DFT results

rVV10 gives tetragonal Bi₂OS₂ in P4/nmm, #129 (+3% biaxial strain parallel to (110), zero out-of-plane strain) a strain energy of 18.05 meV atom⁻¹ and a mean biaxial stress (tension positive) of 3.864 GPa.
HSE gives tetragonal titanium orthosilicate in I4̄, #82 an a-axis lattice constant of 5.564 Å, a unit cell dimension c of 7.870 Å, a D_calc of 1.907 g cm⁻³ and an average nearest-neighbour interatomic distance of 1.646 Å.
WC predicts that orthorhombic NbTa₂Mo₃ in Amm2, #38 has a DOS near E_F (about ±0.2 eV) of 0.657 states/eV per atom.
r²SCAN gives tetragonal CsCa₄P₂As in P4/mmm, #123 an E_f of -1.1 eV/atom.
PET-OMat-S (machine-learned potential) gives rhombohedral Pb₄GeSe₂Te₃ in R3m, #160 a volume per atom of 32 Å³ per atom.
B1WC gives tetragonal Y₂ZnGeN₄ in I4̄, #82 a computed bandgap of 3.2 eV.
r²SCAN gives ThCr2Si2-type SrCo₂Si₂ a volume per atom of 17 Å³ per atom.
HSE06+BSE predicts that monoclinic lutetium vanadate in P2/c, #13 (remark: doubtful) has a binding energy of the lowest zero-momentum exciton of 0.773 eV and a BSE refractive index at 589 nm of 2.479.
r²SCAN predicts that tetragonal AgInAt₄ in I4̄, #82 has a lowest optical-branch frequency at the BZ center (negative for an imaginary mode) of 20.95 cm^-1, an average ε_∞ of 4.970 and a directionally averaged long-wavelength refractive index of 2.229.
OFR2 predicts that Sr2AuAl7 in P-4m2 has an E_f of -0.4 eV/atom.
HSE gives defect chalcopyrite zinc aluminum telluride (remark: doubtful: it includes the strain energy of another functional's geometry) an E_f of -0.6 eV/atom.
HSE12s gives cubic CaZn in Pm3̄m, #221 a volume per atom of 26 Å³ per atom.
r²SCAN predicts that monoclinic MgY₂F₈ in C2/m, #12 (+1.5% uniaxial strain parallel to [010]) has a computed bandgap of 8.2 eV.
r²SCAN gives rhombohedral SrSnF₆ in R3̄m, #166 an E_f of -3.3 eV/atom.
GGA-PBEsol predicts that tetragonal YAu₃Ge in P4mm, #99 has a C33 of 193.2 GPa, a C44 of 29.66 GPa, a polarization-averaged intraband plasma energy of 4.909 eV, a free-carrier plasma energy in the ab plane of 4.889 eV, a c-axis unscreened plasma energy of 4.948 eV and a ⟨ρλ⟩ (orientational average) of 13.68 10⁻¹⁶ Ω m².
PET-MAD-S 1.6 (machine-learned potential) predicts that zincblende magnesium telluride (+1% uniaxial strain parallel to [001]) has a strain energy of 0.311 meV atom⁻¹ and a uniaxial stress (tension positive) of 0.237 GPa.
HSE06+BSE predicts that Mg2ZnS3 in Cc has a BSE refractive index at 589 nm of 2.323.
PET-OMat-S (machine-learned potential) gives PdAu2Ga in Fmmm a K_0 of 125 GPa.
HSE06+D3(BJ) predicts that monoclinic TaNb₂S₆ in Cm, #8 has a volume per atom of 18 Å³ per atom.
v2-sregTM gives Mg2CdZnO4 in R-3m (remark: doubtful) a direction-averaged hole mass m_h (harmonic mean) of 1.133 m0.
GGA-PBEsol predicts that CoPb2 in I4/mcm has a D_calc of 13.01 g cm⁻³, an average nearest-neighbour interatomic distance of 2.814 Å, an a-axis lattice constant of 6.556 Å, a unit cell dimension c of 5.624 Å and a ⟨d_NN⟩ (Pb site, 15-fold coordination) of 3.257 Å.
r2SCAN0 gives tetragonal In₄PAs₂Sb in P4̄m2, #115 a computed min. direct gap of 1.116 eV.
HSE gives CdZnSi2SbP3 in P1 a D_calc of 4.217 g cm⁻³, an average nearest-neighbour interatomic distance of 2.348 Å, an a-axis lattice constant of 5.670 Å, a b lattice parameter of 5.753 Å, a unit cell dimension c of 6.685 Å and an avg. distance from P to its 4 NNs of 2.386 Å.
GGA-PBEsol predicts that trigonal V₆CO₂ in P3̄1m, #162 has a volume per atom of 10 Å³ per atom.